Calculated properties

At the one-shot HSE06 on r2SCAN+rVV10 orbitals and geometries level, an unsupported 6-cation-layer ZrO<sub>2</sub> (-111) slab cleaved from the monoclinic P21/c phase (with 2 H2O taken up on each face, doped with 1 Al for Zr and 1 interstitial H per 44 Å² cell, dopants in the second cation layer) (remark: not checked against measurements; sensitive to the arrangement of H; the k-mesh can miss a band edge) shows an ionization energy of the surface near the dopants of 7.25 eV, an IE (face away from the dopants) of 7.37 eV, a surface electron affinity on the side of the slab closer to the dopants of 1.87 eV, an E<sub>EA</sub> at the face opposite the dopant side of 1.99 eV and a computed E<sub>gap</sub> (counting any surface states) of 5.38 eV.
According to one-shot HSE06 on r2SCAN+rVV10 orbitals and geometries, a (10-10)-cut slab of B4 (wurtzite, P63mc) ZnO with 6 cationic layers and vacuum on both sides (2×1 in-plane supercell, bare slab, 2 N replacing O plus 1 O vacancy in a 34 Å² cell, dopants one cation layer below the surface) (remark: not checked against measurements; the k-mesh can miss a band edge) has an ionization energy of the surface near the dopants of 6.12 eV, an IE (face away from the dopants) of 6.53 eV, a surface electron affinity on the side of the slab closer to the dopants of 4.40 eV, an E<sub>EA</sub> at the face opposite the dopant side of 4.81 eV and a computed E<sub>gap</sub> (counting any surface states) of 1.73 eV.
According to r2SCAN+rVV10, an unsupported 6-cation-layer ZrO<sub>2</sub> (101) slab cleaved from the tetragonal P42/nmc phase (indices based on a 3.6 × 3.6 × 5.2 Å cell, adsorbate-free, 1 Sn on the Zr sublattice per 45 Å² cell, dopants in the second cation plane from the surface) (remark: not checked against measurements; the k-mesh can miss a band edge) has an ionization energy of the surface near the dopants of 7.14 eV, an IE (face away from the dopants) of 7.13 eV, a surface electron affinity on the side of the slab closer to the dopants of 2.92 eV, an E<sub>EA</sub> at the face opposite the dopant side of 2.90 eV and a computed E<sub>gap</sub> (counting any surface states) of 4.22 eV.
At the HSE06 on r2SCAN+rVV10 geometries level, an unsupported 6-cation-layer HfO<sub>2</sub> (001) slab cleaved from the tetragonal P42/nmc phase (planes indexed using lattice constants 3.6, 3.6, 5.2 Å, after adsorption of 4 H<sub>2</sub>O on each face of the 25 Å² cell) (remark: this method missed its lab check; it may have no barrier to the lower form; some molecules are loosely bound and turn easily; sensitive to the arrangement of H; only metastable; the k-mesh can miss a band edge) shows an ionisation potential from the bulk valence band maximum averaged over the two faces of 8.29 eV.
According to one-shot HSE06 on r2SCAN+rVV10 orbitals and geometries, a free-standing (101)-oriented anatase TiO<sub>2</sub> film (I41/amd, 6 cation layers thick) (2×1 cell, bare, 1 Ca and 1 V_O per 39 Å² cell with Ca substituted for Ti, dopants in the middle layers) (remark: not checked against measurements; the k-mesh can miss a band edge) has an IE (higher-E<sub>vac</sub> face) of 8.41 eV and an IP (surface with the lower vacuum level) of 8.34 eV.
At the one-shot HSE06 on r2SCAN+rVV10 orbitals and geometries level, a free-standing (101)-oriented anatase TiO<sub>2</sub> film (I41/amd, 6 cation layers thick) (2×1 cell, bare, 1 Al_Ti + 1 H_i per 39 Å² cell, dopants in the second cation layer) (remark: not checked against measurements; the k-mesh can miss a band edge) shows an ionization energy of the surface near the dopants of 8.26 eV and an IE (face away from the dopants) of 8.39 eV.
At the one-shot HSE06 on r2SCAN+rVV10 orbitals and geometries level, a free-standing (101) film of 6 cation layers cut from tetragonal (P42/nmc) HfO2 (indexed on a 3.6 × 3.6 × 5.2 Å cell, with 2 H2O taken up on each face, doped with 1 Al for Hf and 1 interstitial H per 45 Å² cell, dopants in the second cation layer at the face with the lower vacuum level before doping) (remark: not checked against measurements; the doped film is only metastable; sensitive to the arrangement of H; the k-mesh can miss a band edge) shows an E<sub>vac</sub> − E<sub>VBM</sub> at the face with the higher vacuum level before doping of 7.71 eV, an ionisation energy at the face with the lower vacuum level before doping of 7.78 eV, an electron affinity at the face with the higher pre-doping vacuum level of 1.68 eV, an EA, face with the lower undoped vacuum level of 1.76 eV and a computed E<sub>gap</sub> (counting any surface states) of 6.02 eV.
At the one-shot HSE06 on r2SCAN+rVV10 orbitals and geometries level, an unsupported 6-cation-layer ZrO<sub>2</sub> (001) slab cleaved from the monoclinic P21/c phase ((2×1) surface supercell, unpassivated, 1 Ta_Zr + 1 N_O per 54 Å², dopants in the subsurface (second) cation layer) (remark: not checked against measurements; the k-mesh can miss a band edge) shows an ionization energy of the surface near the dopants of 8.64 eV, an IE (face away from the dopants) of 8.38 eV, a surface electron affinity on the side of the slab closer to the dopants of 3.57 eV, an E<sub>EA</sub> at the face opposite the dopant side of 3.31 eV and a computed E<sub>gap</sub> (counting any surface states) of 5.07 eV.
At the HSE06 on r2SCAN+rVV10 geometries level, an isolated slab with 6 metal-atom layers built from bulk ferroelectric Pca21 Hf<sub>0.5</sub>Zr<sub>0.5</sub>O<sub>2</sub> in the (100) orientation (spontaneous polarization along c, Hf/Zr/Hf/Zr plane sequence, top and bottom surfaces each with 2 NH<sub>3</sub> added per 26 Å²) (remark: not checked against measurements; sensitive to the arrangement of H; the k-mesh can miss a band edge) shows an ionization potential E<sub>vac</sub> − E<sub>VBM</sub> at the positively polarized surface of 4.84 eV.
At the HSE06 on r2SCAN+rVV10 geometries level, a free-standing (110)-oriented anatase TiO<sub>2</sub> film (I41/amd, 12 cation layers thick) (1 HF adsorbed on each surface per 25 Å² cell) (remark: not checked against measurements; sensitive to the arrangement of H; the k-mesh can miss a band edge) shows an average ionization potential of the two surfaces of 9.95 eV, an E<sub>vac</sub> − E<sub>CBM</sub> averaged over both faces of 6.06 eV and a computed E<sub>gap</sub> (counting any surface states) of 3.89 eV.
At the r2SCAN+rVV10 level, an isolated slab with 6 metal-atom layers built from bulk ferroelectric Pca21 Hf<sub>0.5</sub>Zr<sub>0.5</sub>O<sub>2</sub> in the (100) orientation (polar axis c, Hf and Zr in alternating planes, 1×2 cell, bare, doped with 1 Ca for Hf and 1 O vacancy per 51 Å² cell, dopants in the outermost cation layer at the face with the lower vacuum level before doping) (remark: not checked against measurements; the k-mesh can miss a band edge) shows an E<sub>vac</sub> − E<sub>VBM</sub> at the face with the higher vacuum level before doping of 7.59 eV, an ionisation energy at the face with the lower vacuum level before doping of 6.71 eV, an electron affinity at the face with the higher pre-doping vacuum level of 3.44 eV, an EA, face with the lower undoped vacuum level of 2.57 eV and a computed E<sub>gap</sub> (counting any surface states) of 4.14 eV.
At the one-shot HSE06 on r2SCAN+rVV10 orbitals and geometries level, an isolated slab with 6 metal-atom layers built from bulk ferroelectric Pca21 HfO<sub>2</sub> in the (010) orientation (Ps ∥ c, 2×1 supercell, clean faces, 1 Ti-for-Hf substitution(s) per 53 Å², located in the middle layers) (remark: not checked against measurements; the k-mesh can miss a band edge) shows an E<sub>vac</sub> − E<sub>VBM</sub> at the face with the higher vacuum level before doping of 8.94 eV, an ionisation energy at the face with the lower vacuum level before doping of 8.89 eV, an electron affinity at the face with the higher pre-doping vacuum level of 4.24 eV, an EA, face with the lower undoped vacuum level of 4.19 eV and a computed E<sub>gap</sub> (counting any surface states) of 4.70 eV.
At the one-shot HSE06 on r2SCAN+rVV10 orbitals and geometries level, a free-standing (101)-oriented anatase TiO<sub>2</sub> film (I41/amd, 6 cation layers thick) (p(2×1), clean surfaces, 1 Ce on Ti sites per 39 Å², dopants one cation layer below the surface) (remark: not checked against measurements; the k-mesh can miss a band edge) shows an ionization energy of the surface near the dopants of 8.38 eV and an IE (face away from the dopants) of 8.39 eV.
According to one-shot HSE06 on r2SCAN+rVV10 orbitals and geometries, an unsupported 6-cation-layer Hf<sub>0.5</sub>Zr<sub>0.5</sub>O<sub>2</sub> (111) slab cleaved from the monoclinic P21/c phase (Hf and Zr in alternate planes, bare, doped with 1 La for Hf and 1 interstitial H per 49 Å² cell, dopants in the second cation layer) (remark: not checked against measurements; the k-mesh can miss a band edge) has an ionization energy of the surface near the dopants of 7.38 eV, an IE (face away from the dopants) of 7.41 eV, a surface electron affinity on the side of the slab closer to the dopants of 2.38 eV, an E<sub>EA</sub> at the face opposite the dopant side of 2.41 eV and a computed E<sub>gap</sub> (counting any surface states) of 5.00 eV.
At the one-shot HSE06 on r2SCAN+rVV10 orbitals and geometries level, an isolated slab with 6 metal-atom layers built from bulk ferroelectric Pca21 ZrO<sub>2</sub> in the (100) orientation (polar c axis, 1×2 cell, bare, Ce-doped with 1 Ce replacing Zr per 51 Å² cell, dopants in the second cation layer) (remark: not checked against measurements; the k-mesh can miss a band edge) shows an ionization energy of the surface near the dopants of 8.29 eV, an IE (face away from the dopants) of 8.34 eV, a surface electron affinity on the side of the slab closer to the dopants of 3.59 eV, an E<sub>EA</sub> at the face opposite the dopant side of 3.64 eV and a computed E<sub>gap</sub> (counting any surface states) of 4.70 eV.
At the r2SCAN+rVV10 level, a free-standing (-111) film of 6 cation layers cut from monoclinic (P21/c) Hf0.5Zr0.5O2 (Hf and Zr in alternate planes, bare, doped with 1 Mg for Hf and 1 O vacancy per 44 Å² cell, dopants in the middle layers) (remark: not checked against measurements; the k-mesh can miss a band edge) shows an IE (higher-E<sub>vac</sub> face) of 6.83 eV, an IP (surface with the lower vacuum level) of 6.66 eV, an electron affinity (EA) at the higher-vacuum-level face of 3.30 eV, an electron affinity (EA) on the lower-vacuum-level side of 3.12 eV and a computed E<sub>gap</sub> (counting any surface states) of 3.54 eV.